[ωB97X-D3(BJ)] transition state of the gas-phase ligand exchange Ti(CH3)2Cp2 + BH3 → TiH(CH3)Cp2 + BH2CH3, singlet path: length of the breaking Ti–C bond = 2.17 Å, Mayer bond order (MBO) of the Ti–C bond being broken = 0.96, length of the breaking B–H bond = 1.20 Å, Mayer bond order (MBO) of the B–H bond being broken = 0.96, interatomic distance R(Ti-H) of the incipient bond = 3.17 Å, Mayer's bond order for the nascent titanium-hydrogen bond = 0.00